First-principles data

HfZrNbS₆, neutral hafnium vacancy defect in a sheet, supercell size: 36 atoms, reference: pure elements
functional: PBEsol
formation energy: 5.42 eV

CaPbSn₂S₄ (space group #74)
functional: PBEsol
atomic volume: 24.1 Å3/atom

scheelite-type SrMoO4 (space group I41/a), Ta substituting for Mo, 1 in 4
functional: PBEsol
net magnetic moment of the simulation cell (spin only): 1 μB
maximum spin magnetic moment on a single atom: 0.164 μB

BaPt₄Pd₈ (space group #12), neutral antisite palladium on the platinum sublattice, supercell size: 26 atoms, reference: pure elements
functional: PBEsol
formation energy: 0.22 eV

PtNi5Sn2 (space group I4/mmm), Ge substituting for Sn, 1 in 8
functional: r²SCAN
unit-cell parameter a: 5.339 angstrom
unit cell dimension c: 7.358 angstrom
average distance from the dopant site to its 12 nearest neighbors: 2.592 angstrom
relative change in volume per atom: -1.322 %

SrMnGe(100) slab (space group #129), t_film = 6.0 Å
functional: PBEsol+DMFT
computed Eg: 0.00 eV

BiNO₄ (space group #39)
functional: SG4
CBM effective mass: 0.81 mₑ

Zr5Ga2Sb (space group Fmmm), Ge substituting for Sb, 1 in 4
functional: LDA
remark: doubtful: it includes the strain energy of another functional's geometry
ΔE_sub: 0.28 eV

Sr3NiAu (space group C2/m)
functional: PBEsol
remark: without LO-TO splitting
highest optical phonon frequency at Γ: 291 1/cm

Cs₂NaCrF₆(110) slab (space group #225), t_film = 9.2 Å
functional: LDA+U
electron affinity χ: 2.93 eV

MgCd3STe3 (space group R3m), (11-20) surface, 6.7 Å film
functional: HSE06
computed Eg: 2.51 eV

SrCaGa4O8 (space group Imm2), neutral Ca interstitial, 28-atom cell, from the pure elements
functional: LDA
remark: doubtful: it includes the strain energy of another functional's geometry
formation energy: -2.04 eV

In₅Al₂N₃As₄ (space group #160), tin-for-indium substitution (site 5 of 5), sublattice concentration 1/15
functional: r²SCAN
ΔE_sub: 0.38 eV

Ru₄Rh (space group #164), platinum-for-ruthenium substitution (site 1 of 4), doped with 4.17% platinum
functional: HSE06
DOS within ~0.4 eV of EF: 0.728 states/eV per atom

Nb₂Mo₂C₃ (space group #12), hafnium-for-niobium substitution, sublattice concentration 1/8
functional: AM05
remark: doubtful: it includes the strain energy of another functional's geometry
ΔE_sub: -1.02 eV

TaMoSi₂C₄(112̄0) slab (space group #156), t_film = 6.3 Å
functional: PBEsol
computed Eg: 0.00 eV